When SiHCl2 adsorbed on Si-terminated C49-TiSi2(021) (axes a < c < b) is calculated with rev-vdW-DF2, the shortest bond from adsorbate Si to surface Si is 2.30 Å, the shortest bond from adsorbate Si to surface Ti is 2.87 Å, the shortest bond from adsorbate H to surface Ti is 1.96 Å, the Cl-Si bond length within the adsorbate is 2.06 Å and the Si-H bond length within the adsorbate is 1.56 Å.